Calculated properties

P63/mmc La(0001) on R-3c Al2O3(0001); r2SCAN+rVV10 (remark: this method failed a lab check: work of separation); separation work 2.19 J m-2
P63/mmc PtSn(10-10) on Cmcm Sr2Ta2O7(010); r2SCAN+rVV10 (remark: this method failed a lab check: work of separation); separation work 0.891 J m-2
Fm-3m NaCl(110) on Pmn21 Ag3PS4(100); r2SCAN+rVV10; separation work 0.341 J m-2; shortest nearest-neighbor distance across the interface 2.51 Å; interface dipole potential -0.335 eV
P42/mnm ZnF2(100) on R-3 ZnPtF6(01-12), fit 2; r2SCAN+rVV10; separation work 0.723 J m-2; shortest nearest-neighbor distance across the interface 1.92 Å; interface dipole potential -0.930 eV
P4mm PbTiO₃(100) covered by Pnma CaSnO₃(010); r2SCAN+rVV10; separation work 2.83 J m-2; shortest nearest-neighbor distance across the interface 1.92 Å; interface dipole potential -1.38 eV
P4₂/mnm Bi₂MgO₆(100) covered by P4₂/mnm SnO₂(100); r2SCAN+rVV10; separation work 2.96 J m-2; shortest nearest-neighbor distance across the interface 2.03 Å; interface dipole potential 0.360 eV
Cc Cu₂SiS₃(010) covered by Cc Cu₂GeS₃(010), coincidence cell 2; r2SCAN+rVV10; separation work 1.30 J m-2; shortest nearest-neighbor distance across the interface 2.21 Å; interface dipole potential -0.0576 eV
Li(110)/V-terminated V₂AlC(0001); r2SCAN+rVV10; ideal work of separation (W_sep) 2.23 J m-2; W_adh (upper limit 2 × metal surface energy) 1.10 J m-2; angle of contact 0 deg; equilibrium interface separation deq 2.43 Å
Fm-3m ScN(100) on P-3m1 CaMg2N2(0001); r2SCAN+rVV10; separation work 1.13 J m-2; shortest nearest-neighbor distance across the interface 2.20 Å; interface dipole potential 0.116 eV
F-43m ZnSe(110) on Pnnm InS(010); r2SCAN+rVV10; separation work 0.769 J m-2; shortest nearest-neighbor distance across the interface 2.26 Å; interface dipole potential -0.996 eV
I4̄2d CuInS₂(101) covered by P31c Ge₃N₄(101̄0); r2SCAN+rVV10; separation work 1.13 J m-2; shortest nearest-neighbor distance across the interface 2.06 Å; interface dipole potential -1.24 eV
P6₃/mmc InGaO₃(0001) covered by R3̄m CdCl₂(0001); r2SCAN+rVV10; separation work 0.199 J m-2; shortest nearest-neighbor distance across the interface 3.17 Å; interface dipole potential -0.139 eV